DFT results

PET-OMAD-S (machine-learned potential) run on Al8PNAs2Bi2Sb2 [Pm] (remark: doubtful: the cell and its end members may not have kept one structure) finished: mixing energy relative to Al4PAsBiSb and Al4NAsBiSb in the Pm structure = 58.82 meV/atom